Simulation summary

| Formula | Symmetry | Method | Remark | Result |
|---|---|---|---|---|
| Ge2 Si1 Sr2 | No. 12 | r²SCAN | - | Vzz(Si) -3.69 ×10²¹ V/m²; EFG asymmetry (Si) 0.85 |
| Pb3Zr2TiO9 | Cm | r²SCAN | - | modulus of rigidity (G) 48.8 GPa; Young's modulus (Y) 129 GPa; Poisson's ratio 0.32; crystal density 7.80 g/cc; bulk modulus of elasticity 119 GPa; universal anisotropic index 1.4 |
| Ti2Mo3Si4 | Pnma | r²SCAN | - | mean atoms-in-molecules (AIM) basin volume for Ti 10.6 Å3; mean atoms-in-molecules (AIM) basin volume for Mo 15.5 Å3; mean atoms-in-molecules (AIM) basin volume for Si 15.9 Å3 |
| Ca2MgRh4As3 | P-4m2 | r²SCAN | metallic, and in good metals electrons carry most of the heat | Pugh ratio (K/G) 3.02; longitudinal elastic wave velocity (vl) 5.04 km s⁻¹; transverse speed of sound 2.42 km s⁻¹; Debye velocity 2.72 km s⁻¹; ΘD 310 K; amorphous limit of the lattice thermal conductivity 0.81 W/m-K |
| Ba1 Ir5 Si3 | No. 63 | r²SCAN | - | volume-normalized absorption cross section of a small nanosphere in water (400–700 nm) 15 μm²/μm³; volume-normalized absorption cross section of a small nanosphere in water (700–1350 nm) 5.1 μm²/μm³ |
| La5Pd2In19 | P4/mmm | r²SCAN | - | mean atoms-in-molecules (AIM) basin volume for La 23.5 Å3; mean atoms-in-molecules (AIM) basin volume for Pd 21.9 Å3; mean atoms-in-molecules (AIM) basin volume for In 26.8 Å3 |
| C10H10Cl2CoN2O2 | No. 15 | r2SCAN+rVV10 | - | site-projected magnetic moment of Co 2.40 μB; site-projected magnetic moment of O 0.05 μB; site-projected magnetic moment of Cl 0.05 μB |
| V2WRh9 | R-3m | r²SCAN | - | avg. Bader charge (V) 1.29 e; avg. Bader charge (W) 1.11 e; avg. Bader charge (Rh) -0.41 e |
| WP4O12 | C2/c | r2SCAN+U | - | dNN(P–O) 1.44 angstrom; dNN(W–O) 2.00 angstrom |
| La1 O4 U1 | No. 166 | r2SCAN+U | - | in-plane (ab) hole effective mass 3.1 m_0 |
| C12H14N6O | No. 9 | r2SCAN+rVV10 | - | Pugh ratio (K/G) 2.78; longitudinal elastic wave velocity (vl) 3.50 km s⁻¹; transverse speed of sound 1.73 km s⁻¹; Debye velocity 1.94 km s⁻¹; ΘD 274 K; amorphous limit of the lattice thermal conductivity 0.87 W/m-K |
| Cu2 F8 Ti1 | No. 12 | r2SCAN+U+rVV10 | - | largest on-site spin moment (sphere-integrated) 0.79 μB |